DFT results

a-SiO2 (4.1 OH/nm²), etch step (*O)3SiF + CF2(g) → (*O)2SiF-CF2-*O (CF2 inserting into the Si-O back bond), at a site with one Si that starts bonded to F at 1.56, O at 1.61, O at 1.62 and O at 1.63 Å, whose 1.61 Å bond breaks, 1.45 nm² cell by rev-vdW-DF2//r2SCAN+rVV10 (remark: r2SCAN+rVV10 missed its lab check on barriers; one patch of a glass that a learned potential made; one site of one small amorphous model; the surface is metastable, as it has a lower form) → activation energy Ea with respect to the adsorbed reactant state 0.50 eV, transition-state energy relative to the separated reactants 0.12 eV, activation energy of the reverse reaction 0.81 eV
uncovered Si(100)-p(2×2) with buckled surface dimers, reaction HfCp(NMe2)3 → Hf(C5H5)(NMe2)2* + NMe2* (dissociative adsorption), surface supercell of 1.18 nm² by rev-vdW-DF2//r2SCAN+rVV10 (remark: r2SCAN+rVV10 missed its lab check on barriers; a barrierless path may exist; a higher saddle may lie on the way; a lower path may exist; the saddle covers only a later part of the step) → activation barrier from the start of the path 0.13 eV, transition-state energy relative to the separated reactants -1.96 eV, reverse reaction barrier 0.62 eV, overall reaction barrier, maximum energy rise from any state to a subsequent state 0.13 eV